Calculated properties

amorphous Zr2Al2O7, one H2 molecule, at one cell's bottleneck, centred 1.3 Å from the nearest atom of the undisturbed glass, closest contact H to O 1.61 Å, at the transition state / r²SCAN+rVV10 (remark: a learned potential made the glass; bonds of the glass change; for the intact gas, which may also react with the glass; the gas reacts beyond the saddle) / harmonic wavenumber of the guest with the glass held still (highest mode) 3820 cm-1 / harmonic wavenumber of the guest with the glass held still (2nd highest mode) 1280 cm-1 / harmonic wavenumber of the guest with the glass held still (3rd highest mode) 1080 cm-1 / harmonic wavenumber of the guest with the glass held still (4th highest mode) 870 cm-1 / harmonic wavenumber of the guest with the glass held still (5th highest mode) 660 cm-1
rupture of the Zr–O linkage of ZrF$_3$–OSi(OH)$_3$ (a molecular model of zirconium silicate) on reaction with H$_3$PO$_4$ in water, with 3 extra explicit water molecules and 1 M etchant, route where the new group first attaches to the metal / ωB97M-V/SMD//B3LYP-D4 (remark: this method missed its lab check; includes the metal's uptake of water; the metal may hold too few waters; forms with a further bridge, which can be much lower, were left out) / Gibbs energy of the reactant complex relative to the separated reactants (25 °C) -69.2 kJ/mol / Gibbs energy of the first transition state relative to the separated reactants (Zr-O forms, 25 °C) -43.3 kJ/mol / Gibbs energy of the first intermediate relative to the separated reactants (with the bond whole and a new group other than water on the metal, 25 °C) -88.0 kJ/mol / Gibbs energy of the second transition state relative to the separated reactants (H transfer, 25 °C) -76.0 kJ/mol / Gibbs energy of the second intermediate relative to the separated reactants (with the bond whole and a new group other than water on the metal, 25 °C) -78.1 kJ/mol / Gibbs energy of the third transition state relative to the separated reactants (Zr-O breaks, 25 °C) -61.5 kJ/mol
clean InN(0001)-2×2 with In adatoms, reaction GeH4(g) → GeH3* + H* (dissociative adsorption; GeH3 goes to the In rest atom and H to the In adatom) at an adatom and the nearest rest atom (bare In and bare In), 1.30 nm² cell / r²SCAN+rVV10 / Ge-In distance at the transition state (a bond that the reaction forms) 2.86 Å / H-In distance at the transition state (a bond that the reaction forms) 2.28 Å / Ge-H distance at the transition state (a bond that the reaction breaks) 1.78 Å / lower bound on the transition state's imaginary frequency 585 cm-1
amorphous In-Ga mixed oxide with a molar In-to-Ga ratio of 3:1, Ga atom (bonded to 4 O; 3.59 Å from the defect) at an O vacancy holding one H (charge +1; as H on metal; the missing O was bonded to 3 In and 1 Ga; nearest metals Ga at 1.8 Å, In at 2.2 Å, In at 2.3 Å, In at 2.8 Å and Ga at 3.4 Å) / HSE06 on r²SCAN geometries (remark: such values missed their lab check; a learned potential made the glass) / quadrupole coupling C_Q of ⁷¹Ga -9.1 MHz